Calculated properties

gaseous 1-dimethylamino-2-methyl-2-propanol (Hdmamp), O atom (bonded to H and C), free molecule by HSE06 ΔSCF on r2SCAN+rVV10 geometries → O 1s photoelectron peak position on a vacuum-referenced binding-energy scale calibrated with one experimental line 537.72 eV, ΔBE(O 1s) vs. gas-phase H2O (reference O bonded to 2 H) -2.18 eV